1. monoclinic TaBiCl$_{8}$ (P2): PBE+D3(BJ) average of the 2 shortest interatomic distances from the Bi site 2.472 angstrom